First-principles data

## orthorhombic CsK2CdF5 (#71), Va_F^0 center (next to 1 Cd), calculated in a cell of 36 atoms
hybrid DFT (HSE06) results
calculated widest gap near the Fermi level: 4.084 eV
calculated gap between filled and empty levels: 1.312 eV
net spin moment of the cell: 1 μB
largest spin moment on one atom: 0.125 μB

## orthorhombic K2Ag2TiS4 (#21), O_i^0 center, supercell size: 36 atoms, reference: pure elements
optPBE-vdW results
remark: doubtful: it includes the strain energy of another functional's geometry
defect formation energy: -0.93 eV